SiSSe [C2/m], As substituting for S, 10% As
functional: DFT-LDA
calculated ε(lowest unoccupied) − ε(highest occupied): 0.478 eV

Au9In3BiSb2 [R3]
functional: GGA-PBEsol
remark: doubtful: the cell and its end members may not have kept one structure
ΔE<sub>mix</sub> vs. P3m1 Au<sub>3</sub>InBi and P3m1 Au<sub>3</sub>InSb: -1.777 meV/atom

YAgSnPbS4 [P2/m]
functional: r²SCAN
remark: doubtful: the cell and its end members may not have kept one structure
ΔE<sub>mix</sub> vs. P2/m YAgSn<sub>2</sub>S<sub>4</sub> and P2/m YAgPb<sub>2</sub>S<sub>4</sub>: -8.558 meV/atom

ScAgCr<sub>2</sub>O<sub>8</sub> [I-4m2, No. 119], neutral missing oxygen atom (2-fold site), 36-atom cell
functional: HSE
remark: doubtful
calculated widest gap in the density of states around E<sub>F</sub>: 1.990 eV